Simulation summary

r2SCAN run on intragranular diffusion of In in bulk Ir (remark: this method missed its lab check) finished: migration barrier of the In_Ir–V_Ir complex = 2.62 eV